DFT results

Task: estimate the r2SCAN+U result for Y5Mo2O12 [C2].
Answer: density 5.48 g/cm³ and energy above competing phases -6 meV/atom

Task: estimate the r2SCAN result for LaTi<sub>2</sub>N<sub>2</sub> [Immm].
Answer: density 5.70 g/cm³, energy above competing phases 58 meV/atom, cohesive energy 6.08 eV/atom and states at Fermi level 0.54 per eV per atom

Q: What does r2SCAN+rVV10 give for Sm<sub>3</sub>GaO<sub>6</sub> [Cmc2<sub>1</sub>]?
A: The density is 7.26 g/cm³ and the energy above competing phases is -14 meV/atom.

Q: What does r2SCAN give for Ta4Ni3 [P6/mmm]?
A: The density is 14.66 g/cm³, the energy above competing phases is 62 meV/atom, the cohesive energy is 6.75 eV/atom and the states at Fermi level is 0.90 per eV per atom.

Task: estimate the r2SCAN result for Ba<sub>6</sub>ZrO<sub>8</sub> [Fm-3m].
Answer: density 5.54 g/cm³, energy above competing phases 57 meV/atom and cohesive energy 5.70 eV/atom

Task: estimate the r2SCAN result for MoB<sub>3</sub> [R-3m].
Answer: density 5.83 g/cm³, energy above competing phases 2 meV/atom, cohesive energy 6.39 eV/atom and states at Fermi level 0.11 per eV per atom

Task: estimate the r2SCAN+U result for GaV<sub>3</sub>O<sub>9</sub> [C2/c].
Answer: density 3.12 g/cm³

Q: What does r2SCAN give for UWO<sub>5</sub> [Pcca]?
A: The density is 8.41 g/cm³, the energy above competing phases is 4 meV/atom and the cohesive energy is 6.85 eV/atom.

Q: What does r2SCAN give for Co2Mn3O8 [Pmn21]?
A: The density is 5.29 g/cm³, the energy above competing phases is -7 meV/atom and the cohesive energy is 5.03 eV/atom.
Measurements on it find a density of 5.13 g/cm³ (orthorhombic).

Q: What does r2SCAN give for Co2VAl [Fm-3m]?
A: The density is 6.95 g/cm³, the energy above competing phases is -81 meV/atom, the cohesive energy is 4.87 eV/atom and the states at Fermi level is 0.28 per eV per atom.

Q: What does HSE06 give for Th3OsTe2 [Cmcm] (no spin)?
A: The density is 10.29 g/cm³.

Q: What does r2SCAN give for GdMn<sub>6</sub>Ge<sub>6</sub> [P6/mmm]?
A: The density is 8.08 g/cm³, the energy above competing phases is 45 meV/atom, the cohesive energy is 3.86 eV/atom and the states at Fermi level is 0.30 per eV per atom.